Computed values

| Compound | Symmetry | System | Theory | Result |
|---|---|---|---|---|
| ZrMo2SiC4 | #156 | (11-20)-plane biaxial strain: +1%, cell clamped out of plane | TM | density of electronic states g(E) within roughly 0.2 eV on either side of the Fermi level 0.351 states/eV per atom |
| Mg2ZnBN3 | P63/mmc | - | PBEsol | me* 0.22 m0 |